{"compound": "La2Pd4Al3Sn", "space_group": "P-4m2", "method": "DFT-r2SCAN", "electrons per atom (filled shells, La 5d)": 2.0, "band centre from the Fermi level (filled shells, La 5d) [eV]": -2.39, "electrons per atom (filled shells, La 4f)": 0.2, "band centre from the Fermi level (filled shells, La 4f) [eV]": -1.91, "electrons per atom (filled shells, Pd 4d)": 9.3, "band centre from the Fermi level (filled shells, Pd 4d) [eV]": -3.60}